Simulation summary

At the GGA-PBEsol level, Cs3TaO4 (space group I-42m) (remark: without LO-TO splitting) shows a maximum zone-center phonon frequency (no LO-TO splitting) of 819 1/cm.